Simulation summary

Formula & Case & Functional & Scissile In–Cl bond distance [Å] & In-Cl MBO (bond broken on reaction) & Scissile Al–I bond distance [Å] & Al-I MBO (bond broken on reaction) & In-I bond distance (bond that forms during the reaction) [Å] & MBO of the In–I bond that forms in the reaction \\
\hline
complex of InCl2I with AlClI2 formed when InCl3 and AlI3 exchange ligands in the gas phase & spin multiplicity 1 & ωB97X-D3(BJ) & 4.24 & 0.00 & 4.77 & 0.00 & 2.58 & 1.15 \\